Simulation summary

cubic diamond (carbon), substitutional sulfur atom, charge +1, spin 1/2, about C3v symmetry, nucleus: C with 4 C at 1.54 to 1.56 Å, 2.83 Å from the atom with the most spin, mean of 3 alike by PBEsol on HSE06 geometries => ¹³C isotropic hyperfine parameter a_iso 14.5 MHz, ¹³C anisotropic hyperfine parameter b (A∥ = a + 2b) 0.79 MHz, net spin within the atom's Voronoi cell 0.006 electrons
α-AlF3(01-12) at its sixfold-coordinated site, ligand transfer F* + BBr3 → Br* + BFBr2, which hands Br to a top Al atom (originally bonded to 6 F), 1.92 nm² cell by r²SCAN+rVV10 (remark: not checked against measurements) => energy of the most strongly bound state found relative to the separated reactants -1.56 eV, reaction energy from the strongest-bound state located to the separated products 1.24 eV
wurtzite AlN alloyed with Li and Si at 12.5% and 25% of the cation sites, respectively, stress-free, one quasi-random Al30Si12Li6N48 cell, lowest unconstrained path found for polarization reversal in 48 formula units by PBEsol (remark: not checked against measurements) => ferroelectric switching barrier 85.1 meV per formula unit
H2O2 adsorbed on Ir(111) precovered with 2.5 Me-amd per nm², 1.61 nm² cell, Me-amd: N,N'-dimethylacetamidinate by RPBE//rev-vdW-DF2 (remark: the same calculation in rev-vdW-DF2 missed its lab check on clean surfaces; the clean surface's cell may differ in width; it binds differently on the clean surface) => weakening of adsorption relative to the clean surface (positive if weaker) -0.35 eV
all-amorphous HfO2-on-In2O3 stack, O vacancy with added F (charge +1; 5.5 Å into the amorphous HfO2 from the interface; nearest its centre are F at 0.0 Å, Hf at 2.1 Å and Hf at 2.1 Å) in a stack by PBEsol on HSE06 geometries (remark: atoms' shifts narrowly missed their lab check; one small model of the interface) => initial-state Hf 4f BE shift due to the defect for the atom with the lower of 2 distinct values 2.1 Å from its center 0.53 eV, defect-induced Hf 4f BE shift without final-state effects (one atom 2.1 Å from the defect center, higher signed value of the 2 site types there) 0.70 eV, defect-induced initial-state O 1s core-level shift for one atom 2.6 Å from the defect center 0.09 eV, defect-induced initial-state O 1s core-level shift for one atom 2.7 Å from the defect center 0.19 eV, initial-state O 1s BE shift due to the defect for the atom with the lower of 2 distinct values 2.9 Å from its center 0.07 eV, defect-induced O 1s BE shift without final-state effects (one atom 2.9 Å from the defect center, higher signed value of the 2 site types there) 0.18 eV
F-covered amorphous SiO2 (4.1 F atoms/nm²), ligand transfer F* + SnCl4 → Cl* + SnFCl3, which hands Cl to a top Si atom (originally bonded to 3 O and 1 F), 1.45 nm² cell by ωB97M-V//r²SCAN+rVV10 (remark: r2SCAN+rVV10 missed its lab check on barriers; one patch of a glass that a learned potential made; the surface is metastable, as it has a lower form) => ΔE‡ relative to the adsorbed state 1.65 eV, transition-state energy relative to the separated reactants 1.01 eV, energy barrier of the back reaction from the adsorbed products 0.50 eV, overall activation barrier including product desorption (maximum energy increase from any state to a subsequent one) 1.65 eV
monoclinic zirconia (P21/c), defect pair of chlorine on the oxygen site and the oxygen vacancy, charge 0, spin 1/2, on the O site with 3 Zr at a mean 2.09 Å and the O site with 3 Zr at a mean 2.09 Å, about C1 symmetry, nucleus: Zr with 7 O at 2.07 to 2.27 Å, 3.09 Å from the atom with the most spin by DD-PBE0 on HSE06 geometries (remark: hardly checked against measurements for such a metal; the orbital term is left out, and may be large; the isotropic part lacks core polarization) => axial hyperfine parameter b of ⁹¹Zr (defined by A∥ = a + 2b) -7.27 MHz
sapphire (alumina), defect pair of zinc on the aluminum site and zinc on the aluminum site, charge -1, spin 1/2, about C1 symmetry, nucleus: O with 3 Al at 1.82 to 1.93 Å and 1 Zn at 1.92 Å, 3.91 Å from the atom with the most spin by HSE06 (remark: HSE06, which gave the structure, may spread the hole too far) => isotropic part of the ¹⁷O hyperfine tensor -10.2 MHz, ¹⁷O dipolar hyperfine coupling T (A∥ = a_iso + 2T) -7.77 MHz, ¹⁷O quadrupolar coupling constant C_Q 2.36 MHz, η_Q 0.58, net spin within the atom's Voronoi cell 0.043 electrons, site-projected net spin of s character (PAW sphere) 0.002 electrons
the reaction TiCpCl3* → TiCpCl2* + Cl* on Si/Ti-terminated Ti5Si3(0001) by harmonic transition-state theory on optB88-vdW//rev-vdW-DF2 (remark: the same calculation in rev-vdW-DF2 missed its lab check on barriers; the program warned about an electronic state; the path may rise further; it probably has a faster way to split; only an estimate, as no saddle converged) => log10 of the rate constant of the forward reaction in s⁻¹ at 200 °C 12.2, log10 of the rate constant of the forward reaction in s⁻¹ at 300 °C 12.2, log10 of the rate constant of the forward reaction in s⁻¹ at 400 °C 12.2, log10 of the reactive uptake coefficient per gas-surface collision at T = 300 °C 0.0
PH3 adsorbate on zinc-blende ZnS(110) carrying one H2S per outermost Zn, a third of them dissociated (SH + H), coverage 0.82 per nm², intact by rev-vdW-DF2//r²SCAN+rVV10 (remark: not checked against measurements) => E_slab+ads − E_slab − E_ads,free -0.28 eV
interstitial P in the subsurface of Si-terminated tetragonal WSi2(112), 1.2 P atoms/nm², most stable site 2.15 to 4.3 Å deep by RPBE on rescaled rev-vdW-DF2 geometries (remark: the same calculation in rev-vdW-DF2 missed its lab check on pure metals; metastable, as a structure with a displaced host atom lies over 1 eV lower) => absorption energy of P relative to PH3(g) − 3/2 H2(g) (negative = exothermic) 5.73 eV, relative energy vs. surface P 6.47 eV
ordered Ga0.875Al0.125As (F-43m), titanium interstitial, an ordered alloy, with the pure elements as reservoirs by r²SCAN with HSE06 band edges (remark: a lower state may be missing; not checked against measurements) => formation energy (E_F = E_g/2) 1.42 eV, preferred defect charge q with the electron chemical potential at mid-gap 1 e
pristine (010) facet of β-phase Ga2O3, Ga atom (in C2H6Ga; bonded to 2 C, and to 2 O of the surface) of reacted GaMe3 (split into C2H6Ga (on O) and CH3 (on Ga)), coverage 0.73 per nm² by PBEsol ΔSCF on r²SCAN+rVV10 geometries (remark: its lab check passed, but had no case like this; the surface is metastable, as it has a lower form; other products may be lower) => Ga 2p3/2 binding energy shift relative to the substrate peak -0.13 eV
tantalum nitride (TaN) (P-62m), potassium diffusing by the vacancy mechanism, on Ta's site, paired with a vacancy of Ta by RPBE on r²SCAN geometries (remark: not checked against measurements; activation energies built on it missed their lab check) => E_m in the (001) plane 4.91 eV, upper-bound activation energy for migration in three dimensions 6.13 eV, highest transition-state energy among the impurity hops, referenced to the ground-state impurity–vacancy complex 1.50 eV
Al3Ru2 (I4/mmm), C trapped at a vacancy of Ru, C next to 4 Ru and 1 Al, one Al atom moved from its own site to a site of Ru by r2SCAN (remark: not checked against measurements) => binding energy E_b between the vacancy and the C interstitial (zero-point vibrations omitted, positive if binding is favourable) 0.60 eV, ZPE-corrected binding energy of interstitial carbon to the vacancy (positive for attraction) 0.62 eV
hydroxylated monoclinic HfO2(-111), with 2.3 terminal OH and 2.3 bridging OH per nm², O atom (bonded to C, and to 2 Hf of the surface) of intact adsorbed Cr(CO)6, coverage 0.76 per nm² by r²SCAN ΔSCF on r²SCAN+rVV10 geometries (remark: its lab check passed, but had no case like this; a bond of the surface opens; less sure, as electrons probably drifted into a level that the hole pulls down) => BE(O 1s) relative to E_vac of the surface prior to adsorption (single-line experimental calibration) 536.78 eV, O 1s binding energy shift relative to the substrate peak 1.58 eV, final-state term of ΔE_B(O 1s) relative to the substrate peak 0.52 eV
unmodified RuO2 (110) surface, ordered monolayer of the thiol C4H10S (R-SH → RS* + H*, R = butyl, H* on a surface anion), 2.55 molecules per nm², 1 per cell by optB88-vdW on rev-vdW-DF2 geometries (remark: this kind of calculation missed its lab check; r2SCAN+rVV10's magnetism here may be an artefact; such changes were mostly too negative; noisy by about 0.05 eV; without spin, though the layer may be magnetic) => work-function modification Δϕ due to the coating -0.92 eV
fifth transition state in the aqueous cleavage of the Si-O bond of Si(NH2)2(OH)-OSiH3 (a cluster model of silicon oxynitride) by two HF, 3 further explicit waters, etchant at 1 mol/L, its parts already together, associative path; at this point: Si-O breaks by B3LYP-D4/C-PCM => distance between the central Si and the leaving O 2.880 angstrom, magnitude of the unstable-mode frequency 31 cm-1
rutile SnO2 (P42/mnm), Al on Sn's site next to Ta on Sn's site, charge +1, spin 1/2, about Cs symmetry, nucleus: Ta with 6 O at 1.92 to 2.06 Å, part of the defect, 4.7 Å from the atom with the most spin by HSE06 (remark: transition-metal guests' couplings missed their lab check; the PAW potential made test molecules' isotropic parts too large; the isotropic part lacks core polarization; in a test radical the isotropic part was over 25% off the all-electron value) => isotropic part a_iso of the ¹⁸¹Ta hyperfine tensor -0.57 MHz
Ga-Zn-O in the amorphous phase (Ga:Zn at. ratio 1:1), Ga atom (bonded to 5 O at 1.84 to 2.07 Å), defect-free, quenched sample 3 by LAK on r²SCAN geometries (remark: such values missed their lab check; a learned potential made the glass) => quadrupole interaction constant C_Q of the ⁷¹Ga nucleus 16.8 MHz
interstitial Ge near the interface of HfO2/SiO2 on Si0.75Ge0.25(001) strained to Si, 1.4 Å into the amorphous SiO2 from interface 4, the lower (001) face of Si0.75Ge0.25 against SiO2, bonded to 3 O at charge +2, bonded to 1 H + 1 O + 2 Si at charge 0 by HSE06 (remark: one site in one model; one charge is only metastable; the defect moves or rebonds away from this site; not converged with the cell's size; its depth differs with its charge; this method missed its lab check; includes rebonding) => defect level above the Si0.75Ge0.25 VBM for a change of charge from +1 to 0 with atoms frozen in the initial-state geometry 0.62 eV, Franck-Condon relaxation energy in charge state 0 after the vertical transition from +1 2.60 eV, configuration coordinate displacement ΔQ for the +1/0 transition 33.0 amu^½ Å
nitrogen substituting for oxygen near the interface of amorphous HfO2 on amorphous InGaZn4O7, 0.8 Å into the amorphous InGaZn4O7 from interface 2, at a site bonded to 1 Hf + 1 In + 2 Zn by HISS (remark: one site in one model; a metastable level in HSE06; the glass itself may hold the carrier; includes a wider rearrangement of the stack; not converged with the cell's size; the same calculation in HSE06 missed its lab check) => thermodynamic charge-state transition energy (+4/+3) measured from the valence band top of amorphous InGaZn4O7 3.13 eV, thermodynamic charge-state transition energy (+2/+1) measured from the valence band top of amorphous InGaZn4O7 2.94 eV
amorphous oxide with a metal composition of In:Ga:Zn = 2:3:1, O atom (bonded to 2 In and 1 Ga; 2.69 Å from the defect) at interstitial H (charge -1; as H on metal; nearest metals Ga at 1.6 Å, In at 2.0 Å, Zn at 3.0 Å, Ga at 3.1 Å and In at 3.5 Å) by r2SCAN (remark: such values missed their lab check; a learned potential made the glass; usually not the lowest form at this charge; includes a lasting rearrangement of the glass) => C_Q (e²qQ/h) of ¹⁷O 5.50 MHz, asymmetry parameter η of the electric field gradient tensor 0.81
CH3O(ads) on PhEt/Mo(321) (PhEt coverage 1.2 nm⁻²), 1.67 nm² cell, PhEt: ethylbenzene by RPBE//rev-vdW-DF2 (remark: the same calculation in rev-vdW-DF2 missed its lab check on clean surfaces) => energy of formation from CH4(g), H2O(g) and H2(g) -0.07 eV